r2SCAN gives the Na_Hf defect in Hf2ZrIr9 (P4/mmm) (1 in 4) a length of lattice vector a of 3.944 Å, a unit-cell parameter c of 11.78 Å, a mean dopant–neighbour distance over the 12 closest atoms of 2.771 Å and a volume change per atom of -0.595 %.
r2SCAN gives the Cu_Pt defect (site 2 of 4) in Zr2Pt9Sn (P4/mmm) (1 in 18) a length of lattice vector a of 4.007 Å, a unit-cell parameter c of 12.11 Å, a mean dopant–neighbour distance over the 12 closest atoms of 2.828 Å and a volume change per atom of -0.525 %.
PBEsol gives Cr2ZrS4 (C2/m) a length of lattice vector a of 13.09 Å, a b of 3.427 Å, a unit-cell parameter c of 6.024 Å, a mass density of 4.439 g/cm3, a nearest-neighbor distance averaged over all atoms of 2.385 Å and a cell angle beta (conventional cell) of 116.4 °.
r2SCAN predicts that the S_O defect (site 4 of 6) in In2CrMnO6 (P1) (1 in 18) has a length of lattice vector a of 5.257 Å, a b of 5.392 Å, a unit-cell parameter c of 5.520 Å, a mean dopant–neighbour distance over the 4 closest atoms of 2.362 Å and a volume change per atom of 3.660 %.
r2SCAN predicts that the Ta_Ti defect in TiNb2Ga2 (P4/mbm) (1 in 6) has a length of lattice vector a of 6.869 Å, a unit-cell parameter c of 3.517 Å, a mean dopant–neighbour distance over the 4 closest atoms of 2.740 Å and a volume change per atom of 0.036 %.
r2SCAN+D3(BJ) predicts that the As_Ge defect in La2GeI2 (R-3m) (1 in 7) has a length of lattice vector a of 4.456 Å, a unit-cell parameter c of 32.62 Å, a mean dopant–neighbour distance over the 6 closest atoms of 3.093 Å and a volume change per atom of -0.721 %.
r2SCAN predicts that Fe2CoSn3 (Cmmm) has a length of lattice vector a of 5.289 Å, a b of 9.185 Å and a unit-cell parameter c of 4.507 Å.
r2SCAN gives S substituting for Se in Cu3AsSe4 (I-42m) (1 in 16) a length of lattice vector a of 5.545 Å, a unit-cell parameter c of 11.03 Å, a mean dopant–neighbour distance over the 4 closest atoms of 2.279 Å and a volume change per atom of -0.992 %.
PBEsol gives an Er atom occupying a Sn lattice site in chalcopyrite cadmium tin phosphide (site fraction 1/8) a length of lattice vector a of 5.854 Å, a unit-cell parameter c of 11.81 Å, a mean dopant–neighbour distance over the 4 closest atoms of 2.667 Å and a volume change per atom of 1.005 %.
r2SCAN+D3(BJ) gives S substituting for Se (3-fold site) in Sb2SeTe2 (P-1) (1 in 6) a length of lattice vector a of 4.191 Å, a b of 11.07 Å, a unit-cell parameter c of 11.32 Å, a mean dopant–neighbour distance over the 3 closest atoms of 2.681 Å and a volume change per atom of -0.337 %.
HSE06 gives the Pb_Ge defect in thortveitite-type indium germanate (1 in 6) a length of lattice vector a of 6.672 Å, a b of 8.949 Å, a unit-cell parameter c of 5.041 Å, a mean dopant–neighbour distance over the 4 closest atoms of 2.013 Å and a volume change per atom of 3.022 %.
PBEsol gives a (11-20) film of BaLaPd2Ga2 (about 9 Å thick) a length of lattice vector a of 7.792 Å, a b of 8.159 Å, a nearest-neighbor distance averaged over all atoms of 2.712 Å and a vertical distance between the top and bottom atoms of 6.955 Å.
r2SCAN gives the Fe_Ga defect in SC16 gallium arsenide (1 in 16) a length of lattice vector a of 6.953 Å, a mean dopant–neighbour distance over the 4 closest atoms of 2.457 Å and a volume change per atom of -0.370 %.
r2SCAN predicts that Ga4Al3N5P2 (Cm) has a length of lattice vector a of 24.47 Å, a b of 3.342 Å and a unit-cell parameter c of 4.624 Å.
r2SCAN gives the Si_P defect (next to 2 Al and 2 Ga) in GaAl3P2Sb2 (Cm) (1 in 12) a length of lattice vector a of 13.64 Å, a b of 4.071 Å, a unit-cell parameter c of 7.187 Å, a mean dopant–neighbour distance over the 4 closest atoms of 2.412 Å and a volume change per atom of 0.300 %.
r2SCAN predicts that Mo substituting for Cr in CrCo7 (Fm-3m) (1 in 4) has a length of lattice vector a of 7.102 Å, a mean dopant–neighbour distance over the 12 closest atoms of 2.522 Å and a volume change per atom of 1.039 %.